Calculated properties

Crystal; System; Theory; Remark; Lowest-energy charge state throughout the gap of In2O3 (bixbyite) [e]
O vacancy near the interface of amorphous Al2O3 on bixbyite In2O3(001); 0.1 Å into the bixbyite In2O3 from interface 2, at a site bonded to 1 Al + 2 In; HSE06; "one site in one model; shallow levels aren't counted"; 2